At the DFT (PBEsol) level, a selenium dopant on a nitrogen site in ferroelectric NNaO<sub>2</sub> (on 1 of 8 sublattice sites) shows an energy of substitution of -0.20 eV. At the GLLB-SC level, Ge<sub>2</sub>SSe (space group P2<sub>1</sub>/m, No. 11) shows a hole conductivity effective mass (directional harmonic mean) of 0.529 m₀. At the PBEsol+D3 level, the (110) surface of chalcopyrite AgInS2 (space group I-42d) (4.1 Å film) (remark: doubtful: it includes the strain energy of another functional's geometry) shows a surface energy per unit area of 0.59 J m⁻². According to HSE06@PBE, NaSb (space group P21/c) has a calculated E<sub>g</sub> (direct) of 1.083 eV. Experiment gives it a band gap of 0.8 eV (monoclinic, approximate). According to PET-OMat-S (machine-learned potential), Ti2TaVGe4Si4 (space group C222) has a bulk modulus of 142 GPa. At the DFT (PBE) level, a (11-20) slab of AlN (film thickness 6.3 Å) shows an ionization energy of 5.82 eV. Experiment gives AlN (P63mc) an ionisation energy of 9.5 eV (air-exposed epitaxial film, unchanged after sputter and anneal, synchrotron ARUPS). At the optB88-vdW level, a (1 0 0) slab of GeSc<sub>2</sub>Se<sub>2</sub>Te<sub>2</sub> (space group Imm2, No. 44) (film thickness 5.6 Å) shows an ionization energy of 4.70 eV. According to DFT (PBE), a (0001) slab of HfZr<sub>3</sub> (space group P6<sub>3</sub>/mmc, No. 194) (film thickness 10.2 Å) has a density of electronic states g(E) within roughly 0.2 eV on either side of the Fermi level of 1.520 states/eV per atom.